First-principles data

compound	system	theory	remark	log10 of the rate constant of the reaction from the adsorbed state in s⁻¹ (250 °C)
amorphous SiO2 surface bearing 4.1 OH groups per nm²	reaction [C4H7O2]* + Hf(NMe2)4 → NMe2* + [C4H7O2]Hf(NMe2)3 (Hf(NMe2)4 = tetrakis(dimethylamido)hafnium) at a full inhibitor layer of butanoic acid (bound by nPrCOOH + OH* → C4H7O2* + H2O; 3.4 per nm²), supercell area 1.45 nm², p_gas = 10 Pa	transition-state theory on rev-vdW-DF2//r2SCAN+rVV10	not checked against measurements; an unconfirmed saddle; one patch of a glass that a learned potential made; the slab has a lower form; with estimated vibrations	-5.4